{"compound": "Ru(0001) with a quarter monolayer of atomic oxygen adsorbed at hcp hollows in a (2×2) arrangement", "system": "N atom (bonded to 2 C and Ti; one of 2 alike) of intact adsorbed Ti(NMe2)4, surface coverage 0.99 nm⁻²", "method": "RPBE ΔSCF on r2SCAN+rVV10 geometries", "remark": "not checked against measurements", "ΔBE(N 1s) relative to N bound to 2 C and Ti in TDMAT vapor, with the surface's pre-adsorption work function φ added [eV]": 0.36}